Within DD-PBE0, interstitial O in amorphous In-Ga-Zn-O with an In:Ga:Zn atomic ratio of 3:2:1 (at a site where it rests at charge 0 as a peroxide ion, with O bonded to In at 2.11 Å, In at 2.34 Å, In at 2.56 Å, and O bonded to In at 2.17 Å, In at 2.26 Å, In at 2.31 Å, Fermi level at the conduction band minimum, against ½O2) (remark: a learned potential made the glass; not checked against measurements, and a related check on crystals missed; one site in one model) is found to have a formation energy (charge 0) of 1.10 eV.

Within HISS, interstitial O₂ in a-InGaZnO with In:Ga:Zn = 2:3:1 (site: beside a void, form at q = 0: triplet O₂, metal bonds: none on either O, E_C − E_F = 0 eV, reference: O₂(g)) (remark: a learned potential made the glass; not checked against measurements, and a related check on crystals missed; without dispersion; one site in one model) is found to have a formation energy (charge 0) of 1.18 eV and a formation energy (charge -2) of -1.02 eV.

CH₂CC on N-terminated ε-TaN(101̄1) was studied in optB88-vdW//rev-vdW-DF2 (remark: the same calculation in rev-vdW-DF2 missed its lab check), where its formation energy (against CH4(g) and H2(g)) equals 2.35 eV.

self-trapped holes (a peroxide at charge +2) in amorphous InGaZnO4 (on atoms within a few Å of an O site at the top of the valence band, originally bonded to Ga at 1.87 Å, Zn at 1.94 Å, Zn at 2.07 Å, Fermi level at the conduction band minimum, against the perfect film) was studied in DFT-HSE06 (remark: a learned potential made the glass; not checked against measurements, and a related check on crystals missed; one site in one model), where its formation energy (charge +2) equals 3.05 eV.

interstitial O in amorphous In-Ga-Zn-O with an In:Ga:Zn atomic ratio of 4:1:1 (site whose q = 0 relaxed structure is a peroxide, In–O distances 2.10 and 2.37 Å to one O and 2.23 and 2.28 Å to its partner, n-type limit with E_F at the CBM, ½O₂ reservoir) was studied in DD-PBE0 (remark: a learned potential made the glass; not checked against measurements, and a related check on crystals missed; a single hole may be bound too weakly; one site in one model; a lower form of another sort isn't counted), where its formation energy (charge -1) equals -0.13 eV.

Al(C2H5)2Cp adsorbed on Al/Sc-terminated Al3Sc(111) was studied in r²SCAN+rVV10//rev-vdW-DF2 (remark: the same calculation in rev-vdW-DF2 missed its lab check), where its formation energy (against Al(C2H5)2Cp(g)) equals -1.68 eV and its formation energy (against Al(s), CH4(g) and H2(g)) equals 7.99 eV.

SiF3 adsorbed on Ir(211) was studied in r²SCAN+rVV10//rev-vdW-DF2 (remark: the same calculation in rev-vdW-DF2 missed its lab check), where its formation energy (against HF(g), SiH4(g) and H2(g)) equals -5.75 eV.

Within DD-PBE0, O_i defect in amorphous In-Zn oxide, cation ratio In:Zn = 2:1 (at a site where it rests at charge 0 as a peroxide ion, with O bonded to In at 2.18 Å, In at 2.28 Å, In at 2.38 Å, In at 2.59 Å, and O bonded to In at 2.23 Å, In at 2.33 Å, In at 2.49 Å, Fermi level at the conduction band minimum, against ½O2) (remark: a learned potential made the glass; not checked against measurements, and a related check on crystals missed; a single hole may be bound too weakly; one site in one model; a lower form of another sort isn't counted) is found to have a formation energy (charge -1) of 0.51 eV.

AlCl₃F/RuAl(100) (Al-terminated) was studied in optB88-vdW//rev-vdW-DF2 (remark: the same calculation in rev-vdW-DF2 missed its lab check), where its formation energy (against Al(s), HCl(g), HF(g) and H2(g)) equals -8.37 eV.

Within DFT-PBEsol, the W adatom on bcc W(310) (ideal cut) (remark: not checked against measurements) is found to have a formation energy (against the bulk) of 0.33 eV.

interstitial H near the interface of SiO2 on 4H-SiC(1-100) (0.9 Å into the amorphous SiO2 from interface 1, bonded to 1 O at charge +1, bonded to 1 O at charge -1, Fermi level at the VBM of 4H-SiC, against H2 molecules) was studied in DFT-r2SCAN (remark: one site in one model; not checked against measurements), where its formation energy (charge +1) equals -0.82 eV.

Within RPBE//rev-vdW-DF2, CH₃CNHCH₂_ads on ruthenium (101̄5) (remark: the same calculation in rev-vdW-DF2 missed its lab check) is found to have a formation energy (against CH4(g), NH3(g) and H2(g)) of 3.34 eV.

CH3CHC adsorbed on Si-terminated IrSi(011) (axes b < a < c) was studied in rev-vdW-DF2 (remark: this method missed its lab check), where its formation energy (against CH4(g) and H2(g)) equals 2.92 eV.

Within DD-PBE0, interstitial H in amorphous In-Ga-Zn-O with an In:Ga:Zn atomic ratio of 1:3:2 (averaged over sites, Fermi level at E_C, chemical potential from ½H₂) (remark: a learned potential made the glass; not checked against measurements; some of its traps are shallow in r2SCAN, and may ionise in a larger cell) is found to have a formation energy (charge -1) of 0.05 eV.

c-CH(O)CHCHCHCH/Cu(111) was studied in RPBE//rev-vdW-DF2 (remark: the same calculation in rev-vdW-DF2 missed its lab check), where its formation energy (against H2O(g), CH4(g) and H2(g)) equals 8.66 eV.

Within rev-vdW-DF2, Hf(NH3)Cl4 adsorbed on Hf/N-terminated HfN(100) (remark: this method missed its lab check; the program warned about an electronic state) is found to have a formation energy (against Hf(s), HCl(g), NH3(g) and H2(g)) of -11.09 eV.

Co(PF₃)₄ adsorbed on CoAl(110) exposing both Al and Co atoms was studied in rev-vdW-DF2 (remark: this method missed its lab check), where its formation energy (against Co(s), HF(g), PH3(g) and H2(g)) equals -9.30 eV.

Within rev-vdW-DF2, C2 adsorbed on TiN(100) exposing both N and Ti atoms (remark: this method missed its lab check) is found to have a formation energy (against CH4(g) and H2(g)) of 5.39 eV.

Within rev-vdW-DF2, boron adatom on boron-precovered molybdenum (321) (23.4 × 10¹⁴ preadsorbed atoms/cm²) (lateral cell area: 1.11 nm²) (remark: this method missed its lab check on clean surfaces; the layer has a lower arrangement that the search missed) is found to have a formation energy (against BH3(g) and H2(g)) of -0.93 eV and a change in adsorption energy from the clean surface (positive if weaker) of 0.42 eV.

Within RPBE//rev-vdW-DF2, Mo(CH3C(CH2)(CH3)N)((CH3)3CN)(N(CH3)2)2 adsorbed on Si-terminated tetragonal MoSi2(112) (remark: the same calculation in rev-vdW-DF2 missed its lab check) is found to have a formation energy (against Mo(s), CH4(g), NH3(g) and H2(g)) of 12.78 eV.

Within HISS, V_O defect in the interface region of Al₂O₃ on GaN(0001) (1.1 Å into the amorphous Al2O3 from interface 1, the Ga face, (0001), of GaN against Al2O3, at a site bonded to 2 Al + 1 Ga, Fermi level at the VBM of GaN, against O2 molecules) (remark: one site in one model; includes a wider rearrangement of the stack; not converged with the cell's size; not checked against measurements) is found to have a formation energy (charge +1) of 3.17 eV.

O_i defect in amorphous In-Ga oxide, cation ratio In:Ga = 2:1 (at a site where it rests at charge 0 as a peroxide ion, with O bonded to Ga at 2.02 Å, Ga at 2.02 Å, In at 2.30 Å, and O bonded to In at 2.20 Å, In at 2.21 Å, Fermi level at the conduction band minimum, against ½O2) was studied in HSE06 (relaxed in HSE06) (remark: a learned potential made the glass; not checked against measurements, and a related check on crystals missed; one site in one model), where its formation energy (charge 0) equals 0.91 eV, its formation energy (charge -1) equals 0.61 eV and its formation energy (charge -2) equals -0.60 eV.

the F_O defect in a-In-Ga-Zn-O with a cation ratio of In:Ga:Zn = 1:1:2 (at an O site with original bond lengths of 1.88 and 1.88 Å (Zn–O) and 2.08 Å (In–O), E_F at the CBM, relative to ½F₂ and ½O₂) was studied in DFT-HSE06 (remark: a learned potential made the glass; not checked against measurements; one site in one model; may include the glass's own relaxation), where its formation energy (charge +1) equals -1.05 eV.

Within DFT-r2SCAN, the F_O defect in a-In-Ga-Zn-O with a cation ratio of In:Ga:Zn = 2:1:3 (O site with original O–In bond lengths of 2.15, 2.18, 2.22 and 2.28 Å, E_F at the CBM, referenced to ½F₂ and ½O₂) (remark: a learned potential made the glass; not checked against measurements; one site in one model; in a larger cell the conduction band may take its electrons; includes a lasting rearrangement of the glass) is found to have a formation energy (charge -1) of 1.04 eV.

Within rev-vdW-DF2, CHNH2 adsorbed on Al/Ir-terminated IrAl(110) (remark: this method missed its lab check) is found to have a formation energy (against CH4(g), NH3(g) and H2(g)) of 0.68 eV.

CH2COH adsorbed on Ni(111) was studied in r²SCAN+rVV10//rev-vdW-DF2 (remark: the same calculation in rev-vdW-DF2 missed its lab check), where its formation energy (against CH4(g), H2O(g) and H2(g)) equals 2.54 eV.

Within DD-PBE0, interstitial O in amorphous In-Ga-Zn-O with an In:Ga:Zn atomic ratio of 2:1:1 (at a site where it rests at charge 0 as a peroxide ion, with O bonded to Ga at 1.87 Å, In at 2.22 Å, and O bonded to Zn at 2.12 Å, In at 2.13 Å, In at 2.50 Å, Fermi level at the conduction band minimum, against ½O2) (remark: a learned potential made the glass; not checked against measurements, and a related check on crystals missed; one site in one model) is found to have a formation energy (charge 0) of 1.29 eV.

CCHCHCHCHC_ads on rhodium (111) was studied in RPBE//rev-vdW-DF2 (remark: the same calculation in rev-vdW-DF2 missed its lab check), where its formation energy (against CH4(g) and H2(g)) equals 7.67 eV.

Within HISS, O vacancy in the vicinity of the a-In₃GaZn₂O₈/a-Al₂O₃ interface (3.3 Å from interface 1 in a-Al₂O₃, coordinated by 4 Al, E_F at the a-In₃GaZn₂O₈ VBM, chemical potential referenced to O₂ molecules) (remark: one site in one model; not converged with the cell's size; a lower structure may be missing; not checked against measurements) is found to have a formation energy (charge +2) of -1.45 eV.

Within RPBE//rev-vdW-DF2, cyclo-[CH(SiH₂)CHCHCHCH] on Si-terminated Mo₅Si₃(110) (remark: the same calculation in rev-vdW-DF2 missed its lab check) is found to have a formation energy (against SiH4(g), CH4(g) and H2(g)) of 5.83 eV.

the Ti(CH₃)₂/TiSi(210) adsorption system (Si-terminated surface, crystal axes chosen so that b < c < a) was studied in optB88-vdW//rev-vdW-DF2 (remark: the same calculation in rev-vdW-DF2 missed its lab check), where its formation energy (against Ti(s), CH4(g) and H2(g)) equals 0.40 eV.

CH2N adsorbed on Al/Ni-terminated NiAl(110) was studied in RPBE//rev-vdW-DF2 (remark: the same calculation in rev-vdW-DF2 missed its lab check), where its formation energy (against CH4(g), NH3(g) and H2(g)) equals 2.02 eV.